Nb₁₅In in Pm-3m / r²SCAN / density of states N(E) averaged over approximately EF ± 0.4 eV: 1.065 states/eV per atom